Calculated properties

W (Pm-3n, cubic), (110) face, 8.0 Å thick film
functional: HSE06
work function: 4.54 eV
lab value: W (bcc, Im-3m): work function = 5.3 eV (single crystal, (110) face, thermionic emission)

TiSi (Cmmm, orthorhombic), (100) face, 9.0 Å thick film
functional: HSEsol
calculated band gap: 0.00 eV
lab value: bulk TiSi (Pnma): band gap = 0 eV (metallic, no gap)

Hg3SeTe2 (I-4m2, tetragonal), (100) face, 6.8 Å thick film
functional: PET-OMAD-S (machine-learned potential)
surface energy: 0.18 J/m²

AgAuSn (F-43m)
functional: PBEsol
volume: 21.8 Å³ per atom